Simulation summary

We ran MACE-MPA-0 (machine-learned potential) on fluorite-type silicon dioxide and found that its energy relative to the P3221 structure is 1150 meV/atom.